Calculated properties

We ran GGA-PBEsol on the (110) surface of YInN2 (space group P4/mmm) (9.6 Å film) and found that its work function Φ is 3.81 eV.
We ran PBE+D3(BJ) on Bi2InSbSe6 (space group Cm) and found that its E_f is -0.39 eV per atom.
When a neutral vacant Ti site in TiIrSi2 (space group P2_1/m) (32-atom supercell, elemental reference states) is calculated with r²SCAN, the defect formation enthalpy ΔH_f is 1.22 eV.
We ran GGA-PBE on the Zn2SiO4-II (110) surface (film thickness 7.5 Å) (remark: doubtful: it includes the strain energy of another functional's geometry) and found that its γ_surf is 0.90 J m-2.
We ran PW91 on the SiAl2 (10-10) surface (space group P-3m1) (film thickness 12.3 Å) and found that its γ_surf is 0.80 J m-2.
We ran r²SCAN on GeSi3C3Sn (space group Pm) and found that its lattice constant a is 5.920 Å, its unit-cell edge length b is 3.369 Å, its lattice constant c is 11.24 Å, its density is 4.615 g cm⁻³, its mean NN distance is 1.982 Å and its ∠(a, c) of the conventional cell is 90.03 deg.
We ran GGA-PBE on the Nb2AlC MAX phase (10-10) surface (film thickness 5.4 Å) and found that its work function Φ is 4.28 eV.
When the In2AlP2As (11-20) surface (space group P3m1) (film thickness 4.2 Å) is calculated with GGA-PBE, the γ_surf is 0.44 J m-2.
We ran r²SCAN on the (001) surface of tetragonal WSi2 (space group I4/mmm) (15.6 Å film) and found that its calculated band-gap energy is 0.00 eV. As measured, WSi2 (hexagonal, P6222) has a band gap of 0.4 eV (film, resistivity vs temperature).
When PdAuAl4 (space group R-3m) is calculated with PET-OMAD-S (machine-learned potential), the C44 is 32.83 GPa.
We ran PET-OMAD-S+D3(BJ) (machine-learned potential) on Ag3BiSe3 (space group R3c) and found that its bulk elastic modulus is 43 GPa.
We ran LDA on In substituting for Ge (next to 6 Se) in GeSSe (space group P-3m1) (12.5% In) and found that its density of states N(E) averaged over approximately E_F ± 0.4 eV is 0.246 states/eV per atom.
When ZrNb3B8 (space group P6/mmm) is calculated with r²SCAN, the calculated band-gap energy is 0.00 eV.
We ran GGA-PBEsol on the Ti2CSi (010) surface (space group Pmc2_1) (film thickness 4.7 Å) and found that its mean NN distance is 2.176 Å, its height difference between the highest and lowest nuclei in the film is 3.864 Å and its minimum distance between any two atoms is 2.116 Å.
When PbSi2N4 (space group R3m) is calculated with PET-MAD-S 1.6 (machine-learned potential), the cell volume per atom is 10.9 Å³ per atom.
When a 2D sheet of SnGeC2 is calculated with SCAN, the ionization potential (IP) is 4.84 eV.